bismuth scandate [R3c] by DFT (PBEsol) (remark: doubtful) -> hole mass (harmonic mean over directions) 1.809 m_e
Ir3Ni4 [I4/mmm], neutral Ni-on-Ir antisite defect (next to 4 Ir and 8 Ni), 35-atom supercell by DFT (PBEsol) -> mean outward shift of the defect site's first shell of neighbours -0.025 Å, largest shift of a host atom 0.030 Å
Ge3Si(010) slab [Pmm2], H-capped slab of thickness 19.5 Å by vdW-DF3-opt2 -> electron affinity 4.2 eV
Zr8C3N2(110) slab [C2/m], slab thickness = 16.7 Å by DFT (PBEsol) -> theoretical band gap 0.0 eV
RuRh2NiAl4(110) slab [P4mm], slab thickness = 6.3 Å by r2SCAN meta-GGA -> work function 4.8 eV
niobium sesquioxide(110) slab [C2/c], slab thickness = 8.8 Å by r²SCAN+D3(BJ)-ATM -> work function 4.1 eV
Ti5Se4(110) slab [I4/m], slab thickness = 20.3 Å by r2SCAN meta-GGA -> mean distance to the nearest neighbour 2.589 Å, distance between the film's outermost nuclei 18.18 Å, shortest distance between two atoms 2.561 Å
La2AuGe(110) slab [P4/mmm], slab thickness = 7.7 Å by BLYP -> work function 2.6 eV